Computed values

With r²SCAN+rVV10 with PBEsol's Born charges and ε∞, we obtain for rutile TiO2 with 1 Ti replaced by Sc and 1 by Sb in a supercell of 16 formula units (minimum-energy configuration among those tried, full stress relaxation, space group 42, ideal-rutile a ≤ b, no domain walls, at 0 K, fixed strain) (remark: this method missed its lab check; a very soft mode makes the permittivity uncertain along one axis; functionals disagree over twofold along one direction; functionals disagree on whether it's polar; the cell is polar, so this may be a frozen ferroelectric's response; its symmetry isn't settled; undoped rutile TiO2 comes out much too soft) a lower bound on the mean static permittivity of 810, a lower bound on the static permittivity along a of 920, a lower bound on the static permittivity along b of 920 and a c-axis static dielectric constant of 740.